First-principles data

Compound  Space group  System  measured  Functional  Remark  Result
Cs2ZrI6  Fm-3m  (111) surface, 13.3 Å film  -  r²SCAN  -  calculated VBM–CBM gap 2.22 eV
ScTaC2  R-3m  neutral N interstitial, 28-atom cell  -  GGA-PBEsol  -  density of states within about 0.4 eV of the Fermi energy 0.214 states/eV per atom
rhombohedral Ge2SiN4  R3m  neutral silicon monovacancy (V_Si) (4-fold site), 28-atom simulation cell, with respect to the elemental phases  -  GGA-PBE  -  E_f 9.31 eV
tetragonal TiTaCo6  P4/mmm  neutral interstitial hydrogen (H_i), 32-atom simulation cell, with respect to the elemental phases  -  PET-OMat-S (machine-learned potential)  -  E_f -0.27 eV
(001) orthorhombic HfPdSi surface  Pnma  7.6 Å thick  -  HSE03  doubtful: the step to a band edge, which was taken from another method's bands, may not hold here  E_vac − E_F 4.01 eV
tetragonal TaNbRu2  P4/mmm  tantalum-site tungsten (W_Ta), site fraction 1/8  -  RPBE  -  density of states within about 0.4 eV of the Fermi energy 0.864 states/eV per atom
γ-InSe  R3m  -  band gap = 1.32 eV (rhombohedral, indirect)  LDA  doubtful: the gap is so narrow that the bands may be crossed or inverted  calculated VBM–CBM gap 0.12 eV
(10-10) trigonal KAgBr2 surface  P-3m1  3.7 Å thick  -  GGA-PBEsol  -  electron affinity (EA) 2.99 eV